Calculated properties

- O-decorated As vacancy near the Al2O3 interface on the Ga-terminated GaAs(001) surface, 1.7 Å into the GaAs from interface 1, its upper cation-terminated (001) face against Al2O3: HSE06 (remark: one site in one model; this method missed its lab check) defect transition level (+1/-1) above EV of GaAs 1.00 eV